Calculated properties

ordered PbHf0.5Ti0.5O3 in No. 25
functional: PBE
volume per atom: 14.0 Å^3/atom